According to r2SCAN meta-GGA, KBiSSe (R3m) has a calculated min. direct gap of 1.985 eV.
According to HSE06 hybrid DFT, Pb4ZnS3Se2 (R3m) (lattice fixed to that of Pb4CdS3Se2) has a calculated min. direct gap of 1.187 eV.
According to rVV10, MgCdSeS (Pmm2) (-2.25% biaxial strain in the (001) plane) has a calculated min. direct gap of 0.726 eV.
At the HISS level, BaAg2TiF8 (P2/m) (at a pressure of 2 GPa) shows a calculated min. direct gap of 4.412 eV.
At the r2SCAN meta-GGA level, monoclinic In2Ge2O7 shows a calculated min. direct gap of 2.704 eV. When it is measured, the band gap is 4.43 eV.
According to evGW@r2SCAN, MgZn5Se6 (P3m1) has a calculated min. direct gap of 3.143 eV.
According to DFT (PBEsol), SrAg2S2 (I4/mmm) has a calculated min. direct gap of 0.798 eV.
According to HISS, RbAgZnO2 (I4mm) (on the lattice of RbKZnO2) has a calculated min. direct gap of 2.438 eV.
At the DFT (PBEsol) level, AgInTe2O8 (C2/m) (lattice fixed to that of AgInSe2O8) shows a calculated min. direct gap of 0.474 eV.
At the vdW-DF2 level, CdCN2 (R-3m) shows a calculated min. direct gap of 1.983 eV.
At the DD-r2SCANH level, AlNbO4 (F-43m) (at a pressure of 2 GPa) shows a calculated min. direct gap of 9.291 eV.
According to SCAN0, Zr2Pt2GaSb (I-42d) (at 4 GPa) has a calculated min. direct gap of 2.305 eV.
At the TASK level, KClF (I4/mmm) shows a calculated min. direct gap of 3.969 eV.
According to evGW0@r2SCAN, ScGaN2 (R-3m) (+2.4% uniaxial strain along [11-20], other dimensions held) has a calculated min. direct gap of 3.950 eV.
At the MN15-L level, SrS2 (I4/mcm) (at a pressure of 1.5 GPa) shows a calculated min. direct gap of 2.406 eV.
According to HSE06 hybrid DFT, Sr2HfS4 (Pbam) (uniaxial [010] strain of -1%) has a calculated min. direct gap of 2.388 eV.
At the MGGAC level, InAl3As4 (P-43m) (uniaxial [001] strain of -1.6%) shows a calculated min. direct gap of 2.190 eV.
According to PBEsol+D3(BJ), InAlPAs (R3m) has a calculated min. direct gap of 1.298 eV.
At the GW (G0W0@PBEsol) level, B3PAsSb (P3m1) (at a pressure of 2 GPa) shows a calculated min. direct gap of 2.203 eV.
According to r2SCAN meta-GGA, 3R-CuAlO2 (biaxial ε_∥ = -1%, (11-20) plane) has a calculated min. direct gap of 2.870 eV.
According to TASK, In2Al3Sb5 (R3m) has a calculated min. direct gap of 1.524 eV.
According to HSE06 hybrid DFT, Pb2ZnSeS2 (C2/c) has a calculated min. direct gap of 1.608 eV and a harmonic mean of the directional hole effective masses of 0.367 m0.
At the HSE06 hybrid DFT level, α-BeO (biaxial ε_∥ = +0.75%, (11-20) plane) shows a calculated min. direct gap of 9.391 eV. In the lab, unstrained BeO (P63mc) shows a band gap of 10.6 eV.
At the r2SCAN meta-GGA level, Sn2Ge3S2Se3 (R3m) (at a pressure of 2 GPa) (remark: doubtful: the gap is so narrow that the bands may be crossed or inverted) shows a calculated min. direct gap of 0.317 eV.
According to DFT (PBEsol), GaAl5P6 (P-4m2) (at a pressure of 4 GPa) has a calculated min. direct gap of 1.349 eV.
According to DFT (PBEsol), AlBNP (Pmc21) (+1% biaxial strain in the (001) plane) has a calculated min. direct gap of 0.839 eV.
According to TASK, YScIn2N4 (R-3m) (uniaxial [0001] strain of +0.8%) has a calculated min. direct gap of 3.032 eV.
At the HSE06 hybrid DFT level, tetragonal PbTiO3 (P4mm) shows a calculated min. direct gap of 4.008 eV.
At the rev-vdW-DF2+U level, K4ZnSb2 (R-3m) (+2% biaxial strain in the (10-10) plane) shows a calculated min. direct gap of 0.755 eV.
According to HSE06 hybrid DFT, GaSbNAs (Pmn21) has a calculated min. direct gap of 1.126 eV and a harmonic mean of the directional hole effective masses of 0.451 m0.
According to HSE06 hybrid DFT, ScAgSe2 (R3m) has a calculated min. direct gap of 2.467 eV.
At the HSE06 hybrid DFT level, SnSi3 (Imm2) (uniaxial [001] strain of +0.8%) shows a calculated min. direct gap of 0.727 eV, a ΔE vs. the undeformed cell of 0.644 meV/atom and a σ_uniaxial (tensile > 0) of 1.110 GPa.